Computed values

compound, case, theory, remark, result
surface-hydroxylated (0001) α-Al2O3 (areal density of bridging OH = 15.3 nm⁻²), "C atom (in a molecule with no bond to the surface; bonded to 3 H and Si; one of 3 alike) of intact adsorbed SiMe3(NEt2), surface concentration Γ = 0.73 nm⁻²", r2SCAN ΔSCF on r2SCAN+rVV10 geometries, not checked against measurements, core-level C 1s binding-energy shift (relative to C bonded to 3 H and Si in gaseous SiMe3(NEt2)) -0.60 eV; initial-state part of the C 1s shift (relative to C bonded to 3 H and Si in gaseous SiMe3(NEt2)) 0.06 eV; final-state (screening) part of the C 1s shift (relative to C bonded to 3 H and Si in gaseous SiMe3(NEt2)) -0.66 eV
interstitial O at the Σ27 35.4° asymmetric GB (1 -4 1)/(-11 -4 5) in fcc Ir, "position 3 in the MLIP stability order of 123 sites (most stable = 1), coverage of 1.06 solute atoms per nm²", DFT (PBEsol), not checked against measurements; the solute changed the boundary's structure, "binding energy relative to the solute's most stable bulk Ir site, negative when bound -2.51 eV"
amorphous InGaZnO_x (In/Ga/Zn molar ratio 1/1/4), "O atom (of a hydroxyl; neighbours Zn at 2.05 Å (which has 4 O), Zn at 2.12 Å (5 O), Zn at 2.13 Å (5 O); H at 0.965 Å; 0.97 Å from the defect) at interstitial H (charge -1; as a hydroxyl; nearest metals Zn at 2.5 Å, Zn at 2.5 Å, In at 2.7 Å, Zn at 2.7 Å and Zn at 2.8 Å)", HSE06 ΔSCF on r2SCAN geometries, "a learned potential made the glass; metals trap two of the electrons, and in HSE06 such forms are almost never as stable as charge +1; includes a lasting rearrangement of the glass; without the cell's charged background, about 0.2 eV higher per unit of positive charge", O 1s binding energy relative to the average for oxygen in the defect-free film 1.13 eV
reaction ZrCp2Cl2* + SiH3* → ZrCp2Cl* + SiH3Cl* on Si-terminated ZrSi2(021) (axes c < a < b), -, optB88-vdW//rev-vdW-DF2, this method puts whole depositions too far uphill, "reaction energy E_rxn, non-interacting separate adsorbates 1.21 eV"
amorphous ternary oxide containing gallium and zinc in a mole ratio of 1 to 2, "Zn atom (bonded to 5 O; to 4 O without the defect; 2.61 Å from the defect) at interstitial H (charge +1; as a hydroxyl; nearest metals Ga at 2.4 Å, Zn at 2.5 Å, Zn at 2.6 Å, Zn at 2.8 Å and Ga at 2.9 Å)", r2SCAN meta-GGA, "not checked against measurements; a learned potential made the glass; includes a lasting rearrangement of the glass; without the cell's charged background, about 0.2 eV higher per unit of positive charge; with the core hole its sign may differ", "Zn 1s BE shift (initial state only) vs. mean Zn BE of the defect-free film -0.10 eV; ΔE_B(Zn 1s, initial state) with respect to the same site in the defect-free cell 0.12 eV"
rutile tin dioxide, "pair made of N substituting for O and N substituting for O, charge -1, spin 1/2, about Cs symmetry, nucleus: Sn with 5 O at 2.05 to 2.08 Å and 1 N at 2.11 Å, 2.11 Å from the atom with the most spin, mean of 2 alike", DD-PBE0 on HSE06 geometries, the isotropic part lacks core polarization, ¹¹⁹Sn isotropic hyperfine parameter 338 MHz; axial component b of the tin-119 hyperfine tensor (A∥ = A_iso + 2b) 9.73 MHz
bare MgO(100), "surface Mg atom (bonded to H and 5 O; level with the adsorbate-free surface's top heavy atom; one of 2 alike) beside intact adsorbed SiH3(NMe2), coverage 0.71 per nm²", r2SCAN on r2SCAN+rVV10 geometries, -, ground-state Bader charge of Mg 1.67 e; atoms-in-molecules (AIM) charge on Mg with the core vacancy present and its charge counted 2.25 e
"AlAs(110), clean", "band of the C-C stretch of CH3 bonded to C (mixed with the rock of CH3 bonded to C; the higher in wavenumber of 2 such; 2 modes per cell) at the reacting site after the step AsH2C(CH3)3(g) → AsHC(CH3)3* + H* (at two bonded surface atoms (bare Al and bare As)), cell area 1.4 nm²", rev-vdW-DF2, not checked against measurements; the product may have lower forms, infrared intensity per cell for polarization perpendicular to the surface 0.6 km/mol